Calculated properties

[DFT-r2SCAN] Rh2TaGa (I4/mmm), (101) surface: E_vac − EF = 4.71 eV
[r2SCAN+rVV10] BaIn4Se7 (Pmn21), (010) surface (remark: perhaps lowered by a distortion): surface formation energy = 0.51 J m⁻²